GeSi3 (P-4m2), Nb on Si's site, an ordered alloy, on the 2g site with 2 Si + 2 Ge neighbours at a mean 2.38 Å
functional: DD-RSH-CAM
off-centre displacement of the Nb atom at charge 0: 0.00 Å